DFT results

monoclinic CdHgVO₄ (cadmium mercury vanadium oxide) in Cm
functional: PET-OMat-S (machine-learned potential)
shear modulus (Hill average): 30.21 GPa
Young's modulus (Hill average): 81.83 GPa
Poisson's ratio (Hill average): 0.354
longitudinal speed of sound in a polycrystal: 4.361 km/s
transverse speed of sound in a polycrystal: 2.071 km/s
elastic Debye temperature: 285.0 K

rhombohedral Ga₃AlP₂Sb₂ in R3m
functional: DFT (LDA)
shear modulus (Hill average): 37.88 GPa
Young's modulus (Hill average): 95.65 GPa
elastic constant C11: 119.9 GPa
elastic constant C12: 44.17 GPa
elastic constant C13: 34.02 GPa
elastic constant C33: 140.6 GPa

HfZrSSe2Te in P1
functional: rVV10
shear modulus (Hill average): 19.63 GPa
Young's modulus (Hill average): 48.58 GPa
highest zone-centre vibration of the computed cell: 279.0 cm⁻¹
energy of mixing from Zr2SSe2Te and Hf2SSe2Te in the Pm structure: 0.119 meV/atom
Poisson's ratio (Hill average): 0.237

orthorhombic Ag₂ZnSnS₂Se₂ in Fmm2
functional: DFT-PBEsol
shear modulus (Hill average): 17.21 GPa
Young's modulus (Hill average): 47.19 GPa
Poisson's ratio (Hill average): 0.371
longitudinal speed of sound in a polycrystal: 3.936 km/s
transverse speed of sound in a polycrystal: 1.784 km/s
elastic Debye temperature: 208.0 K